## breakup of surface-bound TiNCl₂ into surface-bound TiCl₂ and N fragments on (100)-oriented, N/Ti-terminated TiN
optB88-vdW//rev-vdW-DF2 results
remark: the same calculation in rev-vdW-DF2 missed its lab check
activation barrier from the adsorbed reactant: 2.93 eV